Calculations on Li3PSe4 (space group Pmn21) (at 3 GPa) with M06 yield a theoretical minimum direct energy gap of 3.847 eV. Calculations on TlNiF6 (space group R-3) with PET-OMat-S (machine-learned potential) yield an incompressibility of 31 GPa. Calculations on Zn4AlGa3O10 (space group Fmm2) with DFT (r2SCAN) yield a formation energy from the elements of -1.8 eV/atom. Calculations on Sr2AuO4 (space group I4/mmm) with HISS yield a lowest zone-center optical phonon frequency (negative if imaginary) of 81.42 cm⁻¹. With DFT (r2SCAN), we obtain for rhombohedral KRb2InCl6 (space group R-3) a static ε_r of 7. Calculations on tetragonal HfTaNbAu (space group I4/mmm) with DFT (r2SCAN) yield a DOS within ~0.4 eV of E_F of 0.815 states/eV per atom, a highest Γ-point phonon frequency of the simulation cell of 219.0 cm⁻¹ and an energy relative to the composition-weighted average of Ta2NbAu and Hf2NbAu in their P4/mmm forms of -8.611 meV per atom. Calculations on tetragonal ScSbTe (space group P4/nmm) (on the lattice of ScSbSe) with DFT-PBEsol yield a DOS within ~0.2 eV of E_F of 0.363 states/eV per atom, a polarization-averaged intraband plasma energy of 5.083 eV, an ω_p (basal plane) of 5.951 eV, a c-axis unscreened plasma energy of 2.586 eV, an orientationally averaged ρλ figure of merit of 15.63 10⁻¹⁶ Ω m² and a basal-plane ρλ of 11.72 10⁻¹⁶ Ω m². Calculations on Mg5ZnS2Se2Te2 (space group P1) with DFT (r2SCAN) yield a directional harmonic mean hole mass ⟨1/m_h*⟩⁻¹ of 0.689 m0, a highest Γ-point phonon frequency of the simulation cell of 336.7 cm⁻¹ and an energy relative to the composition-weighted average of Zn3SSeTe and Mg3SSeTe in their Cm forms of 15.76 meV per atom. With PBEsol+SOC, we obtain for cubic Ni2SiO4 (space group Fd-3m) (-1.6% biaxial strain in the (110) plane) a magnetic moment per atom of 0.6 Bohr magnetons per atom. With PBEsol+DMFT, we obtain for hexagonal SrPdO3 (space group P6_322) a theoretical E_g of 2.7 eV. In the lab, Hf0.5Zr0.5O2 (alloy, Pca21) shows a static permittivity of 33.66 (at 100 kHz, 12 nm ALD ferroelectric film between TiN electrodes, annealed at 500 °C, from butterfly-shaped voltage sweep, capacitance-voltage). With DFT-PBEsol, we obtain for tetragonal ordered Hf0.5Zr0.5O2 (space group P-4m2) (at 10 GPa) a static ε_r of 32. With DFT (LDA), we obtain for trigonal In2AlP2Sb (space group P3m1) (remark: doubtful: it includes the strain energy of another functional's geometry) a formation energy from the elements of -0.2 eV/atom. Calculations on monoclinic K2TiF4Cl2 (space group C2/m) with DFT (LDA) (remark: doubtful) yield a directional harmonic mean hole mass ⟨1/m_h*⟩⁻¹ of 3.471 m0. With HSE12s, we obtain for orthorhombic Ta2NbWCu2 (space group Cmmm) a DOS within ~0.2 eV of E_F of 0.449 states/eV per atom. Calculations on monoclinic WAlSe4 (space group C2/m) with optB88-vdW yield a theoretical E_g of 0.0 eV. Calculations on PbHg2ZnTe4 (space group Pmm2) with mBEEF (remark: doubtful: the gap is so narrow that the bands may be inverted) yield a directional harmonic mean hole mass ⟨1/m_h*⟩⁻¹ of 0.709 m0. Calculations on monoclinic CuBSe2 (space group C2/m) with DFT (r2SCAN) yield a DOS within ~0.4 eV of E_F of 0.214 states/eV per atom. Calculations on orthorhombic Ca3SeC3 (space group Cmmm) (+1.5% uniaxial strain along [010]) with MS1 yield a theoretical E_g of 0.7 eV. With DFT-PBEsol, we obtain for tetragonal Ca2CuAl7 (space group P4mm) a DOS within ~0.2 eV of E_F of 0.258 states/eV per atom, an isotropic shear modulus μ (Hill approximation) of 44.55 GPa, a Hill-averaged Young's modulus of 109.6 GPa, a stiffness matrix element C11 of 107.1 GPa, a stiffness matrix element C12 of 48.21 GPa and a stiffness matrix element C13 of 39.42 GPa. With DFT (r2SCAN), we obtain for tetragonal Ti8Mo2NiPt (space group I4/mmm) (-1.5% biaxial strain in the (100) plane) (remark: without LO-TO splitting) a highest phonon wavenumber at q = 0 (without LO–TO splitting) of 302 cm⁻¹. With HSE12s, we obtain for monoclinic TaW2Mo (space group Pm) a cell volume per atom of 16 Å³/atom. Calculations on tetragonal Rh3Al5 (space group P4mm) (on the lattice of Ag3Al5) with DFT (r2SCAN) yield a DOS within ~0.2 eV of E_F of 0.427 states/eV per atom. Calculations on monoclinic ordered Cd0.6Zn0.4Se0.8Te0.2 (space group Cm) with DFT (r2SCAN) yield a theoretical E_g of 1.1 eV. Calculations on tetragonal Mo2AlRh (space group P4/mmm) with optB88-vdW yield a cell volume per atom of 15 Å³/atom.